Calculated properties

CCHCH2CHC + O → CCHCHCHC + OH reaction with all species adsorbed on Pt(111) by optB88-vdW//rev-vdW-DF2 (remark: the same calculation in rev-vdW-DF2 missed its lab check) => activation barrier from reactants adsorbed at infinite separation 1.44 eV
Ti2CN (I41/amd), Na migration by the vacancy mechanism, an ordered alloy, on Ti's site, paired with a vacancy of Ti by RPBE on r2SCAN geometries (remark: not checked against measurements) => impurity–vacancy binding energy (positive if attractive) -0.06 eV